Computed values

Sr2Cu2HgO2Se2 (I4/mmm)
functional: HSE06
lowest optical phonon at the zone centre (negative if imaginary): -84.82 cm⁻¹

SnInAgTa (Pmmm)
functional: PET-OMAD-S (machine-learned potential)
lowest optical phonon at the zone centre (negative if imaginary): 80.11 cm⁻¹